harmonic transition-state theory on rev-vdW-DF2 predicts that the reaction Ru(dmpd)2* → Ru(CH3C(CH)CHC(CH2)CH3)(dmpd)* + H* on Ru(0001) precovered with 3.8 NH per nm² (1.59 nm² cell, dmpd: 2,4-dimethylpentadienyl) (remark: this method missed its lab check on clean surfaces' barriers; the barrier may be too low, as DFT didn't follow the whole path; any barrier to entering the layer is left out; may be too fast, as any rise to the separated fragments isn't counted) has a base-10 logarithm of the reaction probability per incident gas molecule at 300 °C, if not blocked by the layer of -1.9.